According to r2SCAN meta-GGA, orthorhombic SnHfS4 in #74 has a heat of formation of -1.11 eV atom⁻¹.
At the DFT (PBEsol) level, D03 GaFe3 shows a heat of formation of -0.11 eV atom⁻¹.
According to PET-OMAD-S (machine-learned potential), orthorhombic ordered Ta0.5Nb0.5P in #25 has a heat of formation of -1.07 eV atom⁻¹.
At the SevenNet-l3i5+D3(BJ) (machine-learned potential) level, Mg4Se3Te in Cm shows a heat of formation of -1.11 eV atom⁻¹.